First-principles data

When Li2LuInO4 (lithium lutetium indium oxide) in I-4m2 is calculated with DFT (PBEsol), the bulk elastic modulus is 102 GPa.

When CaCdSn2 in P4/mmm (+2.4% biaxial strain in the (001) plane) is calculated with PBE+SOC, the density of states N(E) averaged over approximately EF ± 0.2 eV is 0.425 states/eV per atom.

We ran MACE-MPA-0+D3(BJ) (machine-learned potential) on Bi2FeAlO6 in R3 (remark: without LO-TO splitting) and found that its ω_max(Γ) is 609 cm^-1.

When a free-standing 2D crystal of SnBiSbTe4 is calculated with DFT (PBE), the calculated bandgap energy is 0.70 eV.

When Y3Pd4 in R-3 (+1.5% uniaxial strain along [0001]) is calculated with PET-MAD-S 1.6 (machine-learned potential), the E_strained − E_unstrained is 1.139 meV per atom and the axial stress under uniaxial loading (tensile positive) is 1.180 GPa.

When HfZrTa2O8 (hafnium zirconium tantalum oxide) in P-4m2 is calculated with SevenNet-l3i5 (machine-learned potential), the formation energy is -2.88 eV per atom.

We ran DFT (PBEsol) on Mg2PBr in P-6m2 (under +4.5% shear between [1-100] and [11-20]) (remark: doubtful: differences from other cells or methods may come from unequal k-meshes, smearings or other settings) and found that its CBM effective mass is 0.23 m₀.

When Ba3ZrTi2O9 (barium zirconium titanium oxide) in P4mm (-2% equibiaxial strain in (001)) is calculated with rigid-ion Morse (force field) (remark: doubtful), the volume is 13.2 A^3/atom.

We ran vdW-DF-C09 on Ga5P2As3 in I-4m2 (+1% uniaxial deformation along [100], cell otherwise fixed) and found that its directionally averaged hole effective mass (harmonic mean) is 0.094 m₀.

When Lu2GaP3 (lutetium gallium phosphide) in P-6m2 is calculated with DFT (LDA), the formation energy is -0.89 eV per atom.

We ran PET-OMat-S (machine-learned potential) on In3Al2GaP3As3 in Cm (-2% uniaxial strain along [001]) and found that its E_strained − E_unstrained is 2.925 meV per atom and its axial stress under uniaxial loading (tensile positive) is -1.856 GPa.

When ZnGa6SiN8 in Pm (at 12 GPa) is calculated with PBEsol+D3, the calculated bandgap energy is 1.97 eV.

We ran DFT (LDA) on AuGaCl4 (gold gallium chloride) in Cmmm (remark: without LO-TO splitting) and found that its ω_max(Γ) is 294 cm^-1.

When CdHfO3 (cadmium hafnium oxide) in Cm is calculated with DFT (PBE) (remark: doubtful: the result may have an error that comes from the set-up or the analysis), the d_avg (Hf site to first-shell neighbours) is 2.117 Å.

We ran DFT (PBE) on AlB2-type CrB2 (at 4 GPa) and found that its relative volume change is -1.627 %.

When CdZn2O3 (cadmium zinc oxide) in Imm2 (-0.75% equibiaxial strain in (001)) is calculated with DFT (PBEsol) (remark: without LO-TO splitting), the ω_max(Γ) is 531 cm^-1.